Computed values

Within DFT-HSE06, La2PdZnAs2O2 [P-4m2] (+2.4% biaxial strain in the (110) plane, other dimensions held) is found to have a computed band-gap energy of 0.00 eV. Within DFT-r2SCAN, orthorhombic MgGa2S4 [Cmcm] is found to have an electron effective mass m* of 0.27 mₑ. cubic Ti3Ge [Pm-3m] was studied in PET-OMAD-S (machine-learned potential), where its bulk modulus B equals 117 GPa. trigonal Cd4Sn2SeTe5 [P3m1] was studied in MACE-MPA-0 (machine-learned potential), where its Hill-averaged shear modulus GH equals 16.94 GPa, its aggregate Young's modulus Y (VRH) equals 45.01 GPa, its second-order elastic constant C11 equals 66.47 GPa, its second-order elastic constant C12 equals 33.80 GPa, its second-order elastic constant C13 equals 32.62 GPa and its second-order elastic constant C33 equals 63.42 GPa. rhombohedral SrRuHgH6 [R3m] was studied in DFT-PBEsol, where its elastic-constant Debye temperature TD equals 261.1 K. Within DFT-PBEsol, trigonal Ge3Si2C [P3m1] (+1% (10-10) biaxial strain) is found to have a mean atomic volume of 18.3 A^3/atom. MgCu2Ga [P4/mmm] (+1.2% shear strain between [100] and [001]) was studied in DFT-PBEsol, where its DOS near EF (about ±0.2 eV) equals 0.272 states/eV per atom, its Fermi-surface average of vF equals 10.66 10⁵ m/s, its strain-induced change in total energy equals 0.396 meV per atom and its σ_shear equals 0.764 GPa. Within MACE-MPA-0 (machine-learned potential), hexagonal CrNi5 [P-62m] is found to have a bulk modulus B of 202 GPa. Within DFT-PBEsol, YAlCO [R-3m] is found to have a mean atomic volume of 13.2 A^3/atom. trigonal RbCaSbCl6 [P312] was studied in DFT-PBEsol (remark: without LO-TO splitting), where its maximum zone-center phonon frequency (no LO-TO splitting) equals 255 cm^-1. Within DFT-PBEsol, tetragonal Sc4Au6CuAg [I4mm] is found to have a vL (polycrystal) of 4.018 km s⁻¹, a S-wave velocity of the polycrystalline material of 2.004 km s⁻¹ and an elastic-constant Debye temperature TD of 257.8 K. Within MACE-MPA-0 (machine-learned potential), BaCa3Se4 [P63/mmc] (remark: without LO-TO splitting) is found to have a maximum zone-center phonon frequency (no LO-TO splitting) of 241 cm^-1. hexagonal Mg2NiAl3 [P6_3/mmc] was studied in EAM (force field) (remark: without LO-TO splitting), where its maximum zone-center phonon frequency (no LO-TO splitting) equals 369 cm^-1. hexagonal HfTe2 [P6_3mc] (in the unit cell of TiTe2) was studied in rVV10 (remark: without LO-TO splitting), where its maximum zone-center phonon frequency (no LO-TO splitting) equals 192 cm^-1. Within DFT-r2SCAN, perovskite LaLuO3 is found to have a heat of formation of -3.79 eV/atom. monoclinic Cu2HgGeSSe3 [Cm] (under 2 GPa pressure) was studied in DFT-r2SCAN, where its unit-cell edge length a equals 8.004 Å, its unit-cell edge length b equals 8.036 Å, its unit-cell parameter c equals 6.700 Å, its mass per unit volume equals 6.396 g/cm³, its avg. NN distance rNN equals 2.341 Å and its avg. NN distance at the Hg site (4 neighbors) equals 2.633 Å. orthorhombic Ti2CN [Pnnm] (in the unit cell of Zr2CN) was studied in DFT-HSE06, where its DOS near EF (about ±0.2 eV) equals 0.301 states/eV per atom. rhombohedral BaNiF6 [R-3m] (+2% uniaxial strain parallel to [1-100]) was studied in DFT-r2SCAN, where its strain-induced change in total energy equals 1.097 meV per atom and its σ (uniaxial, tension positive) equals 1.210 GPa. NiCo2Pt [P4/mmm] was studied in DFT-PBEsol, where its lowest q = 0 optical phonon frequency ν_opt (minus sign if imaginary) equals 139.8 cm^-1. monoclinic InAl3P4 [Pm] was studied in DFT-PBEsol, where its harmonic average of the effective mass of holes over crystal directions equals 0.373 mₑ, its Hill-averaged shear modulus GH equals 40.44 GPa, its aggregate Young's modulus Y (VRH) equals 104.1 GPa, its polycrystalline Poisson's ratio ν (Hill average) equals 0.287 and its Vickers hardness HV from an empirical formula equals 6.107 GPa. Within HISS, tetragonal TaGe [I4_1md] is found to have a mean atomic volume of 17.5 A^3/atom. tetragonal AgCd2GaO4 [I-42m] was studied in DFT-r2SCAN, where its mean atomic volume equals 14.8 A^3/atom. Within PET-OMat-S (machine-learned potential), rhombohedral Ti2NiAl3 [R-3m] is found to have a lowest q = 0 optical phonon frequency ν_opt (minus sign if imaginary) of 109.2 cm^-1. Within rVV10, La5YCl6 [Cm] is found to have a bulk modulus B of 23 GPa.